Computed values

Mn2TiO6 in Pnnm was studied in r²SCAN+U, where its rigidity modulus equals 126 GPa and its Young's modulus (Y) equals 321 GPa. Within DFT-r2SCAN, CrMnSi4 in P6222 is found to have a rigidity modulus of 149 GPa and a Young's modulus (Y) of 357 GPa. In2ON in P4/mmm was studied in DFT-r2SCAN, where its rigidity modulus equals 63 GPa and its Young's modulus (Y) equals 165 GPa. Nb3LaO8 in Pmma was studied in DFT-r2SCAN, where its rigidity modulus equals 70 GPa and its Young's modulus (Y) equals 186 GPa. Mg2SnAs2Se in I-4m2 was studied in DFT-r2SCAN, where its rigidity modulus equals 23 GPa and its Young's modulus (Y) equals 59 GPa. Within DFT-r2SCAN, Ir2RhNi2 in C2/m is found to have a rigidity modulus of 136 GPa and a Young's modulus (Y) of 352 GPa. Ti6CN5 in C2/m was studied in DFT-r2SCAN, where its rigidity modulus equals 205 GPa and its Young's modulus (Y) equals 497 GPa. Ta3BC2 in Cmcm was studied in DFT-r2SCAN, where its rigidity modulus equals 206 GPa and its Young's modulus (Y) equals 507 GPa. ZrLu2S5 in Pnma was studied in r²SCAN+rVV10, where its rigidity modulus equals 51 GPa and its Young's modulus (Y) equals 129 GPa. Within DFT-r2SCAN, CuGaSe2 in P-4m2 is found to have a rigidity modulus of 32 GPa and a Young's modulus (Y) of 83 GPa. VWO4 in Pnc2 was studied in r²SCAN+U, where its rigidity modulus equals 88 GPa and its Young's modulus (Y) equals 233 GPa. Sn5Au3P6 in I-43m was studied in r²SCAN+rVV10, where its rigidity modulus equals 31 GPa and its Young's modulus (Y) equals 82 GPa. Ti9Ge4Si3 in I-42m was studied in DFT-PBEsol, where its rigidity modulus equals 74 GPa and its Young's modulus (Y) equals 191 GPa. Within r²SCAN+rVV10, CdRb2GeS4 in Pca21 is found to have a rigidity modulus of 13 GPa and a Young's modulus (Y) of 33 GPa. Within DFT-r2SCAN, Pd2Ba3S in Pmmn is found to have a rigidity modulus of 18 GPa and a Young's modulus (Y) of 47 GPa. Within DFT-r2SCAN, HfInN2 in R-3m is found to have a rigidity modulus of 56 GPa and a Young's modulus (Y) of 148 GPa.